Q: What does r2SCAN give for Ti4Nb2Mn [C2/m]?
A: The DOS at EF is 1.11 per eV per atom.

Task: estimate the r2SCAN result for orthorhombic Y2AcS4 [Cmcm].
Answer: DOS at EF 0.26 per eV per atom

Q: What does r2SCAN give for Mg2AgZn16 [R3m]?
A: The DOS at EF is 0.26 per eV per atom.

Q: What does r2SCAN give for Zn2PbAs2 [P-3m1]?
A: The DOS at EF is 0.052 per eV per atom.

Task: estimate the r2SCAN result for LaCu8Al4 [I4/mmm].
Answer: DOS at EF 0.40 per eV per atom

Task: estimate the r2SCAN result for monoclinic CaNiCu11 [C2/m].
Answer: DOS at EF 0.36 per eV per atom

Q: What does r2SCAN give for hexagonal erbium(III) hydride?
A: The DOS at EF is 0.006 per eV per atom.

Q: What does r2SCAN give for La2Cu3AgGe4 [P-4m2]?
A: The DOS at EF is 0.32 per eV per atom.

Q: What does r2SCAN give for monoclinic Na3Ce2MnS6 [C2/m]?
A: The DOS at EF is 0.86 per eV per atom.

Task: estimate the r2SCAN result for tetragonal YPd15Sb4 [P4/mmm].
Answer: DOS at EF 0.51 per eV per atom

Task: estimate the r2SCAN+rVV10 result for hexagonal CrV3S8 [P-6m2].
Answer: DOS at EF 0.11 per eV per atom

Q: What does r2SCAN give for tetragonal NiRh4CuIn2 [P4/mmm]?
A: The DOS at EF is 0.47 per eV per atom.

Task: estimate the r2SCAN result for orthorhombic YAuSi [Immm].
Answer: DOS at EF 0.37 per eV per atom

Task: estimate the r2SCAN result for Ba2SrPt2 [C2/m].
Answer: DOS at EF 0.41 per eV per atom

Q: What does r2SCAN give for orthorhombic YbZn2 [Imma]?
A: The DOS at EF is 0.85 per eV per atom.

Q: What does r2SCAN give for orthorhombic PtCu8Au2 [Immm]?
A: The DOS at EF is 0.30 per eV per atom.